formula & space group & system & method & remark & result \\
\hline
rhombohedral Sc₂In₂S & R-3m, no. 166 & neutral O in an interstitial position, 35-atom cell & r²SCAN & - & largest shift of a host atom 0.550 Å \\
monoclinic La₈AuZn₂(100) surface & C2/m, no. 12 & 9.0 Å film & r²SCAN & - & density of states within about 0.2 eV of the Fermi level 1.065 states/eV per atom \\
monoclinic Mg₂Cd₂HgS₅ & Cm, no. 8 & - & HSE & - & calculated band gap 2.32 eV \\
tetragonal Cs₂VF₄(100) surface & I4/mmm, no. 139 & 6.3 Å film & HSE & not the ground state & largest spin moment on one atom 2.442 μB \\
orthorhombic KCuS(001) surface & Pnma, no. 62 & 12.4 Å film & GGA-PBEsol & - & electron affinity 2.65 eV \\
tetragonal In₄AlAs₄Sb & I-4m2, no. 119 & Ga incorporated on the Al sublattice, 1 in 5 & r²SCAN & - & lattice constant a 4.315 Å; lattice constant c 30.59 Å; mean distance from the doped site to its 4 nearest neighbours 2.521 Å; change in volume per atom 0.044 % \\
monoclinic Mg₂Zn₂SeTe₃ & Pm, no. 6 & As incorporated on the Se sublattice, 1 in 4 & HSE & doubtful: it includes the strain energy of another functional's geometry & substitution energy 2.35 eV \\
tetragonal BaFe₂C₂ & I4/mmm, no. 139 & neutral Ba vacancy, 25-atom cell & GGA-PBEsol & - & density of states within about 0.4 eV of the Fermi level 0.706 states/eV per atom \\
cubic Mg₄Bi₃ & I-43d, no. 220 & Ag incorporated on the Mg sublattice, 6.25% Ag & r²SCAN & - & lattice constant a 9.033 Å; mean distance from the doped site to its 9 nearest neighbours 3.113 Å; change in volume per atom 1.263 % \\
tetragonal Zr₄NiCu & I422, no. 97 & Ta incorporated on the Zr sublattice, 1 in 16 & LDA & - & density of states within about 0.4 eV of the Fermi level 1.191 states/eV per atom \\
monoclinic GdCuAl₄Ge₂ & C2/m, no. 12 & - & HISS & - & calculated band gap 0.00 eV \\
orthorhombic YIrSi & Pnma, no. 62 & Hf incorporated on the Y sublattice, 25% Hf & HISS & - & density of states within about 0.4 eV of the Fermi level 0.248 states/eV per atom \\
SrI2 & Pbca & (010) surface, 22.7 Å film & HISS & - & electron affinity 2.53 eV \\
tetragonal VO(001) surface & P4/nmm, no. 129 & 13.4 Å film & GGA-PBEsol & - & mean distance to the nearest neighbour 1.972 Å; distance between the film's outermost nuclei 12.58 Å; shortest distance between two atoms 1.895 Å \\
trigonal BaCa₃Pd₈ & P3m1, no. 156 & neutral Ca-on-Pd antisite (site 1 of 4), 36-atom cell & GGA-PBEsol & - & density of states within about 0.4 eV of the Fermi level 0.408 states/eV per atom \\
tetragonal MgPd₄Zn₂Ga & P4/mmm, no. 123 & neutral Ga vacancy, 32-atom cell & r²SCAN & - & density of states within about 0.4 eV of the Fermi level 0.250 states/eV per atom \\